Q: What does transition-state theory on optB88-vdW//r2SCAN+rVV10 give for the reaction Ru(EtCp)2 → Ru(EtCp)* + EtCp* (Ru(EtCp)2 = bis(ethylcyclopentadienyl)ruthenium) at a full inhibitor layer of iodoethane (bound by EtI → C2H5* + I*; 2.7 per nm²) on clean Cu(111) surface (10 Pa gas pressure, 1.48 nm² cell) (remark: not checked against measurements; a surface atom is drawn up, over an unknown barrier; from a constrained structure, not a true saddle; the final products' energy is unknown; with estimated vibrations)?
A: The log10 of the net rate per site in s⁻¹, ignoring competing reactions (150 °C) is -23.9, the log10 of the net rate per site in s⁻¹, ignoring competing reactions (250 °C) is -19.5 and the log10 of the net rate per site in s⁻¹, ignoring competing reactions (350 °C) is -16.4.

Task: estimate the transition-state theory on rev-vdW-DF2//r2SCAN+rVV10 result for the reaction Mo(CO)6 → Mo(CO)5* + CO* at a full inhibitor layer of octylphosphonic acid (bound by OctPO3H2 → PC8H18O3* + ½ H2; 5.4 per nm²), less one molecule per cell, on clean W(110) surface (10 Pa gas pressure, 1.48 nm² cell) (remark: not checked against measurements; from a constrained structure, not a true saddle; the final products' energy is unknown; the inhibitors move aside, over an unknown barrier; the reference layer relaxed to a lower form; the top may be a constrained point on the way into the layer; with estimated vibrations).
Answer: log10 of the net rate per site in s⁻¹, ignoring competing reactions (150 °C) -47.1, log10 of the net rate per site in s⁻¹, ignoring competing reactions (250 °C) -38.2 and log10 of the net rate per site in s⁻¹, ignoring competing reactions (350 °C) -32.2